Simulation summary

formula, symmetry, case, functional, remark, result, measured
GeTa3Te6, "Pnma, #62", (010) surface plane, r2SCAN, -, "r2SCAN E_ads(H2O, molecular) -0.10 eV", -
Ti47MnIn16, "Cm, #8", -, r2SCAN, the magnetic order is undecided, largest atom-resolved magnetic moment 3.86 μB; saturation magnetization 0.02 T; magnitude of the spin polarization at the Fermi level 1 %; FM stabilisation energy against the most favourable competing order 1 meV per magnetic atom, -
Ba2W2N5, "C2/m, #12", -, HSE06+D3, -, calculated direct gap Eg^dir 0.87 eV; calculated band gap with SOC 0.67 eV; density 8.12 g/cc; E_compound − E_competing phases 1 meV per atom, -
Mg4ZnSe5, "R3m, #160", Ge-on-Se substitution (Ge_Se), "the study of a defect (r2SCAN+rVV10, against HSE06's band edges)", -, "defect formation energy E_f (EF at midgap, most favorable chemical potentials) 2.98 eV", -
Al2SeO6, "P42/mnm, #136", (210) surface plane, r2SCAN, may be polar, surface energy γ 1.5 J m⁻², -
Cd2TeS, "Pmc21, #26", -, r2SCAN+rVV10, -, density 5.41 g/cc; E_compound − E_competing phases 25 meV per atom; cohesive energy per atom 2.67 eV atom⁻¹, -
InTiS2, "R-3m, #166", -, r2SCAN, -, minimum swap energy ΔE_swap over pairs of unlike atoms 3.78 eV, -
tetragonal lanthanum orthovanadate, "I41/amd, #141", "neutral O-site vacancy (v_O), O-rich conditions", r2SCAN, -, defect formation energy 5.7 eV, -
Na2Te2O7, "Imma, #74", -, r2SCAN, -, volume per atom 12 Å³ per atom, -
CuIn3, "P21/m, #11", -, r2SCAN, -, density 7.86 g/cc; E_compound − E_competing phases 75 meV per atom; cohesive energy per atom 2.76 eV atom⁻¹; DOS at the Fermi level 0.39 per eV per atom, -
LaCuZnAs2, "P3m1, #156", -, r2SCAN+rVV10, -, formation energy -0.8 eV atom⁻¹, -
ZnBeO2, I-42d, -, HSE06, -, electron Fermi-surface complexity factor calculated with the HSE06 hybrid functional 1; smallest principal electron effective mass (HSE06) 0.39 mₑ; HSE06 electron effective mass along the heaviest direction 0.42 mₑ; HSE06 minimum direct CB1–CB2 splitting near the CBM 2.78 eV; assured Nv*K* for electrons (HSE06) 1; assured HSE06 electron DOS effective mass 0.39 mₑ, -
tristrontium aluminate, "I4/mmm, #139", -, HSE06, -, formation energy -3.0 eV atom⁻¹, Sr3Al2O6 (Pa-3): formation enthalpy -844.79 kcal/mol (298 K)
Pb15Tm8SnSb8O48, P1, (10-1) surface, r2SCAN, -, surface energy γ 0.8 J m⁻², -
DyMg2In3, Cmmm, (131) surface, RPBE, -, DFT-RPBE OH adsorption energy -1.49 eV; DFT-RPBE adsorption energy E_ads of Cl -1.96 eV; ΔE_Cl* − ΔE_OH* from RPBE -0.474 eV, -
NiV2S4, "P-3m1, #164", -, r2SCAN+rVV10, -, magnetic moment per atom 0.0 μ_B/atom, -
potassium ethanedioate, "Pbam, #55", -, r2SCAN, -, bulk modulus K 37 GPa, -
TiGeO4, "Cmmm, #65", -, r2SCANh, -, magnetic moment per atom 0.0 μ_B/atom, -
Ta4N5, "I4/m, #87", -, r2SCAN, -, volume per atom 11 Å³ per atom, -
scheelite SrWO4, I41/a, (001) surface, r2SCAN, -, ionization potential 7.5 eV, -
Ca3V2O8, C2/m, -, r2SCAN+U, -, density 3.46 g/cc; E_compound − E_competing phases 1 meV per atom, "Ca3V2O8 (II, trigonal, R3c): density 3.172 g/cm³"
Li2Mg3Si2, "R3m, #160", (11-20) surface plane, r2SCAN+rVV10, -, surface energy γ 0.9 J m⁻², -
ZrMoN2, "P63/mmc, #194", -, r2SCAN, -, volume per atom 11 Å³ per atom, -
Y2RuIn, "P4/mmm, #123", -, r2SCAN, -, density 7.05 g/cc; E_compound − E_competing phases -19 meV per atom; cohesive energy per atom 4.76 eV atom⁻¹; DOS at the Fermi level 0.40 per eV per atom, -
Ce3Si4, Immm, -, r2SCAN, -, largest atom-resolved magnetic moment 1.04 μB; saturation magnetization 0.14 T; magnitude of the spin polarization at the Fermi level 0.00 %, -
BiMg2VO6, "Cmcm, #63", (130) surface plane, r2SCAN, -, ionization potential 5.8 eV, -
K2Sn2Se5, C2/c, "neutral Se vacancy, Se-rich", r2SCAN, -, defect formation energy 1.1 eV, -
AgHg2AlSe4, "I-42m, #121", -, HSE06, -, calculated direct gap Eg^dir 0.99 eV; calculated band gap with SOC 0.90 eV, -
Zr5N2, "C2/c, #15", (310) surface plane, r2SCAN, -, workfunction 3.5 eV, -
PmPd2Au4, "I4/mmm, #139", -, r2SCAN, -, volume per atom 19 Å³ per atom, -
Cu2HgSnTeSe3, "Cm, #8", -, r2SCAN, -, formation energy -0.3 eV atom⁻¹, -
Sc3TiO, Pm-3m, (100) surface, r2SCAN+rVV10, -, surface energy γ 1.4 J m⁻², -